| Formula | Symmetry | Case | Functional | Result | observed |
|---|---|---|---|---|---|
| La12AsPS10 | C2/m | - | PET-OMat-S (machine-learned potential) | formation energy -2.1 eV per atom | - |
| tetragonal ordered Ga₀.₂Al₀.₈Sb(1 0 0) surface | I-4m2 | film 4.4 angstroms in thickness | TASK | calculated smallest direct gap 2.108 eV | Ga0.2Al0.8Sb (alloy, F-43m): band gap = 1.49 eV (300 K, cast ingot, p-type 8.6e17 to 2.8e18 cm-3, optical) |